Simulation summary

At the DFT (PBE) level, a free-standing 2D crystal of SnGeCr2Te6 (remark: doubtful) shows a valence band maximum below the vacuum level of 5.02 eV. At the PBE+D3(BJ) level, a free-standing 2D crystal of monoclinic W2MoS5Se (Cm) (1 layer) (remark: doubtful) shows a valence band maximum below the vacuum level of 5.74 eV. At the DFT (LDA) level, the (11-20) surface of Si2GeSn (P3m1) (4.1 Å film, hydrogen-capped) shows a valence band maximum below the vacuum level of 5.60 eV. At the DFT (LDA) level, a sheet of Bi4Sb2Te9 (C2/m) (2 layers) shows a valence band maximum below the vacuum level of 5.12 eV. According to DFT (r2SCAN), a (0 1 0)-oriented surface of monoclinic AlB2N3 (Cc) (12.1 Å film) has a valence band maximum below the vacuum level of 5.49 eV. At the DFT (PBE) level, a (10-10)-oriented surface of trigonal YF3 (P-3m1) (6.8 Å film) shows a valence band maximum below the vacuum level of 8.68 eV. At the HSE06@PBE level, a (0 1 0)-oriented surface of orthorhombic ZnGeN2 (Pna2_1) (9.7 Å film) shows a valence band maximum below the vacuum level of 6.94 eV. At the DFT (r2SCAN) level, a (11-20)-oriented surface of rhombohedral ordered AlP0.5As0.5 (R3m) (17.7 Å film) shows a valence band maximum below the vacuum level of 5.75 eV. At the DFT (PBE) level, a free-standing 2D crystal of monoclinic W2MoS3Se3 (Cm) (2 layers) (remark: doubtful) shows a valence band maximum below the vacuum level of 4.89 eV. According to PBE+D3, a (1 1 0)-oriented surface of halite (NaCl) (11.9 Å film) has a valence band maximum below the vacuum level of 6.24 eV. In the lab, NaCl (Fm-3m) shows an ionisation energy of 9 eV. According to WC, a (11-20)-oriented surface of rhombohedral KO3Br (R3m) (14.8 Å film) has a valence band maximum below the vacuum level of 6.46 eV. According to DFT (PBEsol), a (1 0 0)-oriented surface of orthorhombic In2Al3P4As (Imm2) (6.0 Å film) has a valence band maximum below the vacuum level of 5.45 eV.